Formula, Symmetry, Case, Functional, Theoretical gap between filled and empty levels [eV]
HfLa2MgO6, P2_1/c, "N-for-O substitution (site 3 of 3), 8.33% N", mBJ, 2.759